DFT results

With r2SCAN, we obtain for orthorhombic AuGe$_4$Na$_3$ (Pmmn, #59) a DOS at E$_F$ of 0.056 per eV per atom.

With r2SCAN, we obtain for ZrFe2Zn20 (Fd-3m) a DOS at E$_F$ of 0.28 per eV per atom.

Calculations on orthorhombic Cu$_3$GaLa$_3$ (Cmcm, #63) with r2SCAN yield a DOS at E$_F$ of 0.83 per eV per atom.

Calculations on FeRh5Pd2 (I4/mmm) with r2SCAN yield a DOS at E$_F$ of 1.01 per eV per atom.

Calculations on Zr5Rh4Pd (P4/mmm) with r2SCAN yield a DOS at E$_F$ of 0.84 per eV per atom.

Calculations on orthorhombic Ni$_3$Sr$_3$Zn (Cmcm, #63) with r2SCAN yield a DOS at E$_F$ of 0.59 per eV per atom.

Calculations on tetragonal NiPt$_2$ (I4/mmm, #139) with r2SCAN yield a DOS at E$_F$ of 0.75 per eV per atom.

With r2SCAN, we obtain for orthorhombic Mo$_5$SiTa$_6$ (Immm, #71) a DOS at E$_F$ of 0.51 per eV per atom.

With r2SCAN, we obtain for orthorhombic Fe$_6$Ge$_6$Tm (Immm, #71) a DOS at E$_F$ of 0.36 per eV per atom.

With r2SCAN, we obtain for monoclinic Cu$_2$Mn$_2$Pd$_2$Pt (C2/m, #12) a DOS at E$_F$ of 0.43 per eV per atom.

Calculations on EuPd2P2 (I4/mmm) with r2SCAN yield a DOS at E$_F$ of 0.50 per eV per atom.

With r2SCAN, we obtain for orthorhombic HfTaZr$_{14}$ (Amm2, #38) a DOS at E$_F$ of 1.09 per eV per atom.

With r2SCAN, we obtain for tetragonal Ag$_2$AlMg (P4/mmm, #123) a DOS at E$_F$ of 0.20 per eV per atom.

With r2SCAN, we obtain for Sc2TiRh5Si2 (P4/mbm) a DOS at E$_F$ of 0.40 per eV per atom.

Calculations on tetragonal CoCuFe$_2$Pt$_4$ (P4mm, #99) with r2SCAN yield a DOS at E$_F$ of 0.63 per eV per atom.

With r2SCAN, we obtain for HfZr2Ni9 (P4/mmm) a DOS at E$_F$ of 0.25 per eV per atom.

Calculations on cubic Pd$_{20}$Si$_6$U$_3$ (Fm$\bar{3}$m, #225) with r2SCAN yield a DOS at E$_F$ of 0.37 per eV per atom.

With r2SCAN, we obtain for Y6GeSi2S3 (C2/m) a DOS at E$_F$ of 0.19 per eV per atom.

Calculations on orthorhombic In$_6$Sc$_5$Y (Immm, #71) with r2SCAN yield a DOS at E$_F$ of 0.56 per eV per atom.

With r2SCAN, we obtain for tetragonal Al$_2$CuZr$_4$ (I4mm, #107) a DOS at E$_F$ of 0.67 per eV per atom.

Calculations on cubic RhSc$_2$Zn (Fm$\bar{3}$m, #225) with r2SCAN yield a DOS at E$_F$ of 0.56 per eV per atom.

With r2SCAN, we obtain for orthorhombic AuCoTi$_3$ (Cmcm, #63) a DOS at E$_F$ of 0.70 per eV per atom.

Calculations on tetragonal P$_3$Pd$_4$Sr$_2$ (I$\bar{4}$m2, #119) with r2SCAN yield a DOS at E$_F$ of 0.35 per eV per atom.

Calculations on orthorhombic La$_2$Zn$_3$ (Fdd2, #43) with r2SCAN yield a DOS at E$_F$ of 0.98 per eV per atom.